crystal, case, method, remark, maximum Cl–Si bond distance in the adsorbate [Å], Si–Si bond length in the adsorbate [Å]
Si2Cl6 adsorbed on a silicon-terminated C54 TiSi2(111) surface already carrying 3.7 CH3CH(CH3)O per square nanometer, 1.36 nm² surface supercell, rev-vdW-DF2, the surface itself rearranges, 2.05, 2.34